clean W(110), dichlorobis(cyclopentadienyl)hafnium adsorbed on a full inhibitor layer of (dimethylamino)trimethylsilane (bound by SiMe3(NMe2) → SiC5H14N* + ½ H2; 2.0 per nm²), less one molecule per cell,, lateral cell area: 1.48 nm²
functional: r2SCAN+rVV10
closest approach of the molecule's Cl to any surface W atom: 2.52 Å
precursor Hf height above the top non-hydrogen atom of the undisturbed layer: -1.6 Å
sum of the Bader net atomic charges over the adsorbed molecule: -0.51 e